DFT results

* Pt in place of one Mo atom in the top plane of the Mo(111) surface: rev-vdW-DF2 height of Pt above the clean surface's top atoms 0.04 Å, displacement of Pt from the lattice site 0.04 Å, distance from Pt to the nearest Mo 2.55 Å, Bader charge of Pt -0.97 e, largest displacement of a host atom 0.06 Å